Simulation summary

formula & space group & method & net magnetic moment μ [μ_B/atom] \\
\hline
MnCoPt2Pd2Ni10 & I4/mmm & PBEsol & 0.74 \\